DFT results

PBEsol ΔSCF on r²SCAN+rVV10 geometries gives a surface Hf atom (bonded to 7 O; 2.6 Å below the surface's top heavy atom; one of 9 alike) of hydroxylated m-HfO2(-111) with 2.3 terminal OH, 2.3 bridging OH and 2.3 H2O per nm² (remark: its lab check passed, but had no case like this; its calibration, in a metal, may not carry over; less sure for a transition metal in a compound) a Hf 4f7/2 core ionization energy (vacuum-level reference, calibrated using one measured peak) of 20.68 eV.